Simulation summary

Task: estimate the r2SCAN on HSE06 geometries result for the barium-hydrogen pair (Ba_Hf–H_i) in m-hafnium oxide (charge 0, spin 1/2, about C1 symmetry, nucleus: Ba with 8 O at 2.39 to 3.22 Å and 1 H at 2.95 Å, part of the defect, 4.43 Å from the atom with the most spin) (remark: this charge is never the stable one).
Answer: ¹³⁷Ba nuclear quadrupole coupling constant -128 MHz and net unpaired spin inside the atomic Voronoi polyhedron 0.024 electrons